Simulation summary

Crystal; Case; Functional; Remark; A_iso(²⁹Si) [MHz]; Silicon-29 dipolar hyperfine coupling constant (A∥ − A_iso)/2 [MHz]
4H-carborundum; C-Mg pair (C_Si–Mg_Si), 4H polytype, charge 0, spin 1, on the hexagonal site of Si and the quasi-cubic site of Si, about C1 symmetry, nucleus: Si with 4 C at 1.86 to 1.89 Å, 1.86 Å from the atom with the most spin; PBEsol on HSE06 geometries; "the ground state is unsure; the isotropic part lacks core polarization"; 12.4; 0.15